{"formula": "individual S atom on an uncovered InAs(110) substrate", "xc": "r2SCAN+rVV10", "nearest As neighbor distance at the minimum-energy binding site [Å]": 2.29, "adatom height at the lowest-energy site, relative to the outermost atom of the clean surface [Å]": 0.82, "Bader charge in the ground-state adsorption site [e]": -0.75, "adatom local spin magnetic moment, magnitude, by Hirshfeld analysis at the energetically most favorable site [Bohr magnetons]": 0.00}
{"formula": "amorphous In-Ga-Zn-O (In:Ga:Zn = 3:1:2)", "case": "Ga atom (bonded to 4 O; to 5 O without the defect; 2.00 Å from the defect) at an O vacancy (charge +2; the missing O was bonded to 1 In, 1 Ga and 1 Zn; nearest metals Zn at 1.8 Å, Ga at 2.0 Å, In at 2.6 Å, In at 3.3 Å and In at 3.4 Å)", "xc": "LAK on r2SCAN geometries", "remark": "such values missed their lab check; a learned potential made the glass; the structure isn't a minimum in HSE06", "NQCC C_Q for Ga-71 [MHz]": 19.9}
{"formula": "monoclinic BiSbTe₃", "sg": "P2/m, #10", "case": "Re at the Bi position, atomically ordered alloy, each species in equilibrium with its pure elemental phase", "xc": "rev-vdW-DF2 with HSE06 band edges", "remark": "an unsure finite-size correction; not checked against measurements", "energy of defect formation with the Fermi level at the gap centre [eV]": 2.44, "favored charge state for the Fermi level at the gap center [e]": 1}
{"formula": "amorphous In-Ga-Zn-O (In:Ga:Zn = 1:4:1)", "case": "O atom (bonded to 2 Ga and 1 Zn at 1.86 to 1.92 Å), quenched sample no. 6, free of defects", "xc": "HSE06 on r2SCAN geometries", "remark": "such values missed their lab check; a learned potential made the glass", "oxygen-17 quadrupolar coupling C_Q [MHz]": 4.62}
{"formula": "zinc-blende InP", "sg": "F4̄3m, #216", "case": "vacant P site complexed with Si at the In position, charge 0, Cs symmetry, local vibrational mode: the 4th highest of 6, in a phonon gap", "xc": "DFT (r2SCAN)", "remark": "its lab check passed, but had no case like this", "isotopic shift Δν in the harmonic approximation (³⁰Si relative to ²⁸Si at the Si atom of the defect) [cm^-1]": -4.1}
{"formula": "a-InGaO (In:Ga = 1:5)", "case": "Ga atom (with a share of the trapped electrons; neighbours O at 1.96, 2.00 and 2.15 Å; nearest metal In at 2.96 Å; 3.25 Å from the defect) at an O vacancy holding one H (charge -1; as H on metal; the missing O was bonded to 3 Ga; nearest metals Ga at 2.0 Å, Ga at 2.2 Å, Ga at 2.2 Å, Ga at 3.4 Å and In at 3.5 Å)", "xc": "HSE06 on r2SCAN geometries", "remark": "such values missed their lab check; a learned potential made the glass; it may ionize in a larger cell; metals trap two of the electrons, and in HSE06 such forms are almost never as stable as charge +1", "NQCC C_Q for Ga-71 [MHz]": -26.0, "EFG asymmetry parameter η": 0.79}
{"formula": "wurtzite ZnO alloyed with Na and Y at 8.33% and 8.33% of the cation sites, respectively", "case": "stress-free, one Zn₄₀Na₄Y₄O₄₈ SQS, most favourable unconstrained ferroelectric reversal path identified in a cell of 48 f.u.", "xc": "DFT-PBEsol", "remark": "not checked against measurements", "polarization switching barrier [meV per formula unit]": 43.4}
{"formula": "gas-phase protolysis InCp + CH3C(O)OH → In(CH3C(O)O) + CpH", "xc": "ωB97X-D3(BJ)", "activation entropy ΔS‡ at 298 K and 1 bar for the singlet pathway from isolated reactants [J/(mol K)]": -149.1, "ZPE correction to the singlet barrier height measured from the isolated reactants [kJ/mol]": -12.4}
{"formula": "CH₃CHI on Ru(0001) in the presence of preadsorbed EtCp (1.9 ligands/nm²)", "case": "1.59 nm² surface supercell", "xc": "rev-vdW-DF2", "remark": "this method missed its lab check on clean surfaces; the clean surface's cell may differ in width", "shift in adsorption energy vs. the clean surface (positive if weaker) [eV]": 0.20}
{"formula": "reaction SiH₃N(CH₃)₂* → N(CH₃)₂* + SiH₃* on Ni/Si-terminated NiSi(111) precovered with 0.6 iPr-dad per nm²", "case": "1.54 nm² cell, iPr-dad: 1,4-diisopropyl-1,4-diazabutadiene", "xc": "harmonic transition-state theory on optB88-vdW//rev-vdW-DF2", "remark": "the same calculation in rev-vdW-DF2 missed its lab check on clean surfaces' barriers; may be too fast, as any rise to the separated fragments isn't counted", "log10 of the unblocked reaction probability per gas-surface encounter at 300 °C (no blocking by the layer)": 0.0}
{"formula": "m-HfO₂(1̄11) bearing 2.3 nm⁻² terminal and 2.3 nm⁻² bridging OH, then with Br substituted for OH at 3.1 nm⁻²", "case": "recoil ejection of HfBr from the surface, Hf at z_top − 2.05 Å (z_top = highest atom), HfBr kicked as one unit along the outward normal with its shared ligands, bonded to the surface via 5 Hf-O, 1 Hf-Br and 1 Br-Hf, A = 1.31 nm², T = 0 K, 23.82 eV recoil, single trajectory, fragment = kicked atoms + ligands that went with them − any that came off", "xc": "r2SCAN molecular dynamics", "maximum restoring force on the departing fragment [eV/Å]": 7.78, "elevation gain of the outgoing fragment where the pull-back force peaks [Å]": 2.82}
{"formula": "cubic AlNi", "sg": "Pm3̄m, #221", "case": "fluorine atoms randomly occupying nickel lattice sites, mean over directions with stationary atoms, defect-to-lattice-site ratio 6.1:100, or 12% of the nickel positions", "xc": "LDA + Kubo-Greenwood on PBEsol geometries", "remark": "many defects may have changed form on relaxing", "residual (zero-temperature) resistivity [uOhm cm]": 58.4, "specific residual resistivity of the defects ρ_0/c [μΩ cm per % of sites]": 9.5}